Simulation summary

Crystal  Symmetry  Case  Theory  Remark  Result
the gas-phase dissociative ionization e⁻ + Mo(NtBu)2(NH2)2 → Mo(NtBu)(NH2)2⁺ + NtBu + 2 e⁻  -  -  r2SCAN-D4//ωB97X-D3(BJ)  not checked against measurements  thermochemical threshold energy at 0 K 10.80 eV
gaseous NMe2Pr  -  name: N,N-dimethylpropylamine  PBE0-D3(BJ)//ωB97X-D3(BJ)  -  vertical ionization energy 8.11 eV; adiabatic ionization energy 7.36 eV
gaseous InF3(NCMe)  -  name: (acetonitrile)trifluoroindium  binary-encounter-Bethe (BEB) theory on Hartree-Fock orbitals with an ωB97M-V threshold  not checked against measurements; its ionization threshold is unsure  electron-impact ionization rate coefficient (Maxwellian electrons, kT = 2 eV) 4.6e-17 m³/s; electron-impact ionization rate coefficient (Maxwellian electrons, kT = 3 eV) 6.6e-16 m³/s; electron-impact ionization rate coefficient (Maxwellian electrons, kT = 5 eV) 6.9e-15 m³/s; electron-impact ionization rate coefficient (Maxwellian electrons, kT = 10 eV) 5.2e-14 m³/s
decomposition of surface-bound WO₂Br to surface-bound WOBr and oxygen adatom on W(110)  -  -  rev-vdW-DF2  this method missed its lab check  activation barrier from the adsorbed reactant 0.17 eV
an adlayer of atomic N on Mo/N-terminated β-Mo2N(001)  -  1.08 nm² cell  r2SCAN+rVV10//rev-vdW-DF2  not checked against measurements  mean formation energy per adsorbate (16.7 per nm², against N2(g)) -0.39 eV
gallium zinc oxide (amorphous, 2 Ga per 1 Zn)  -  Ga atom (neighbours O at 1.83, 1.91, 1.92, 1.99 and 2.16 Å; nearest metal Ga at 2.84 Å; 4.91 Å from the defect) at an O vacancy (charge +1; the missing O was bonded to 2 Ga and 1 Zn; nearest metals Ga at 1.4 Å, Ga at 1.8 Å, Zn at 2.6 Å, Ga at 3.5 Å and Zn at 3.6 Å)  DFT-r2SCAN  not checked against measurements; a learned potential made the glass; this method's Ga and In couplings were 30 to 70% too small in two measured radicals; the isotropic part lacks core polarization; this form is never the stable one in HSE06  isotropic ⁶⁹Ga hyperfine coupling 14.2 MHz; principal ⁶⁹Ga hyperfine value (smallest in size) 13.1 MHz; principal ⁶⁹Ga hyperfine value (middle in size) 13.5 MHz; principal ⁶⁹Ga hyperfine value (largest in size) 16.0 MHz
amorphous HfO₂ MIM capacitor with W(110) electrodes  -  mean line of the regular O atoms 3 to 5.5 Å from the metal in the amorphous HfO2 in a stack  PBEsol ΔSCF on r2SCAN geometries  one small model of the interface; the stack has a lower, rebuilt form; the oxide's binding energies are probably too high  core-level O 1s binding energy (from the Fermi level, calibrated to one measured line) 530.87 eV
gas-phase reaction CH3C(CH2)NC(CH3)NC(CH3)CH3 → CH3C(CH2)NCNC(CH3)CH3 + CH3  -  -  ωB97M-V//PBE0-D3(BJ)  not checked against measurements  reaction enthalpy at 298 K 351.5 kJ/mol
B-Ta₂O₅  C2/c  interstitial Ar atom  DFT-r2SCAN  this charge state isn't settled  Bader charge of the Ar atom (defect charge +4) 0.01 e
Co/Si-terminated CoSi(100) with one Si atom in the outermost plane replaced by I  -  I displaced from the lattice site after relaxation  rev-vdW-DF2  this method missed its lab check on pure metals; the clean slab may be magnetic  substitution energy (I taken from gaseous HI minus ½ H2, Si returned to solid Si) -0.41 eV
hcp-Ru(0001)/CsCl-type-RuAl(110) interface  -  lowest layer listed first, 15 and 8 surface cells matched, strain within 2%, close-packed rows parallel  DFT-r2SCAN  an idealized interface  interlayer spacing (between the lower Ru and the upper RuAl) 2.23 Å; shortest Ru-Al distance (between the lower Ru and the upper RuAl) 2.62 Å; shortest Ru-Ru distance (between the lower Ru and the upper RuAl) 2.55 Å
bare Mo(110) facet  -  reaction C5H5* + H* → CpH (ligand's removal by adsorbed hydrogen; following CpH → C5H5* + H*), 1.12 nm² surface cell  transition-state theory on rev-vdW-DF2//r2SCAN+rVV10  not checked against measurements; the products lie above the transition state  log10 of the rate constant of crossing the barrier in s⁻¹ (100 °C) 0.8; log10 of the rate constant of crossing the barrier in s⁻¹ (200 °C) 3.4; log10 of the rate constant of crossing the barrier in s⁻¹ (300 °C) 5.1; log10 of the rate constant of crossing the barrier in s⁻¹ (400 °C) 6.4
SiGe (F-43m) with Bi on 3.12% of the Si sites (7.3×10²⁰ cm⁻³)  -  ordered alloy, periodic array of neutral dopants, at the undoped r2SCAN lattice, no spin-orbit coupling  DFT-r2SCAN  the same calculation in HSE06 missed its lab check; the Fermi level is uncertain  Fermi level above the valence band edge 0.933 eV
fluorinated beta-Ga₂O₃(010), 11.6 F/nm²  -  reaction Ga(Me2amd)* + 2 F* → Ga vacancy + GaF2(Me2amd)(g) (Me2amd = N,N'-dimethylacetamidinate) at a top Ga atom (originally bonded to 3 F and 2 O), 1.37 nm² surface cell  RPBE//r2SCAN+rVV10  not checked against measurements; the surface is metastable, as it has a lower form  desorption energy of the etch product 2.07 eV
gas-phase dissociative ionization e⁻ + Ta(OMe) → Ta⁺ + OCH3 + 2 e⁻  -  -  B2GP-PLYP-D3(BJ)//ωB97X-D3(BJ)  not checked against measurements; spin-contaminated; an atom's spin-orbit lowering may be too small  thermochemical threshold energy at 0 K 11.98 eV
otherwise H-covered Si(110)  -  band of the umbrella of SiH3 bonded to Si (one mode per cell) at the reacting site after the step SiH4(g) → SiH3* + H* (at two bonded surface atoms (bare Si and bare Si)), 1.3 nm² cell  rev-vdW-DF2  not checked against measurements; the product may have lower forms  infrared intensity (per cell, field normal to the surface) 96 km/mol
m-HfO₂  -  Mn incorporated on the Hf sublattice, charge +1, spin 2, about C1 symmetry, nucleus: O with 3 Hf at 2.14 to 2.19 Å, 2.87 Å from the atom with the most spin  DD-PBE0 on HSE06 geometries  the ground state is unsure  isotropic ¹⁷O hyperfine coupling a -11.9 MHz; axial ¹⁷O hyperfine coupling b (A∥ = a + 2b) -29.1 MHz; quadrupole coupling eQVzz/h of ¹⁷O -12.1 MHz; net spin on the atom (in its Voronoi cell) 0.739 electrons
bare (111)-oriented copper surface  -  O atom (in OH; bonded to H, and to 2 Cu of the surface) of reacted H2O2 (split into 2 × OH (on Cu)), surface coverage 1.14 nm⁻²  RPBE ΔSCF on r2SCAN+rVV10 geometries  other products may be lower  core-level O 1s binding energy (from the Fermi level, calibrated to one measured line) 530.56 eV
GaAs  F4̄3m  Cr substituting for Ga at the As core of a 30° Shockley partial, Burgers vector 1/6⟨112⟩, line along ⟨110⟩, glide plane (111), core structure: glide set, with its core atoms paired along the line, one defect per 16.0 Å of line  DFT-r2SCAN  this method missed its lab check in Si  binding energy to the dislocation (positive if they attract, charge 0) 0.66 eV
the gas-phase dissociative ionization e⁻ + Ni(MeCp)(OH) → Ni(MeCp) + OH⁺ + 2 e⁻  -  -  r2SCAN-D4//ωB97X-D3(BJ)  not checked against measurements  thermochemical threshold energy at 0 K 17.41 eV
amorphous In-Ga-Zn oxide (In:Ga:Zn = 1:1:4)  -  Ga atom (neighbours O at 1.86, 1.86 and 1.87 Å; H at 1.53 Å; nearest metal Zn at 2.88 Å; 1.53 Å from the defect) at interstitial H (charge -1; as H on metal; nearest metals Ga at 1.5 Å, Ga at 2.3 Å, Zn at 2.5 Å, Zn at 3.0 Å and Ga at 3.1 Å)  DFT-r2SCAN  not checked against measurements; a learned potential made the glass; usually not the lowest form at this charge; without the cell's charged background, about 0.2 eV higher per unit of positive charge; with the core hole its sign may differ  initial-state Ga 1s binding-energy shift (relative to its element's mean in the defect-free film) -0.23 eV; initial-state Ga 1s binding-energy shift (relative to the same atom without the defect) -0.57 eV
substitutional W on an Ga site with added F near the amorphous Al₂O₃/amorphous InGaZnO₄ interface  -  0.5 Å into the a-InGaZnO₄ from interface 1  HISS  one site in one model; the glass itself may hold the carrier; includes a wider rearrangement of the stack; the same calculation in HSE06 missed its lab check  transition level above valence band of amorphous InGaZnO4 (+2/+1) 3.48 eV
amorphous indium zinc oxide (1:5 In:Zn) with one O replaced by N  -  n-type limit (EF at the CBM), ½N₂ and ½O₂ reservoirs, O site with pre-defect bonds Zn–O 1.90, 1.91, 1.92 Å and In–O 2.30 Å  DFT-r2SCAN  a learned potential made the glass; not checked against measurements, and a related check on crystals missed; one site in one model; may include the glass's own relaxation; the holes would rather be in the valence band  formation energy (charge +1) 5.53 eV
lone Al ad-atom on Ta(110)  -  -  DFT-PBEsol  the same calculation in r2SCAN+rVV10 missed its lab check on metal adatoms  adsorption energy from the free atom (negative if bound) -3.963 eV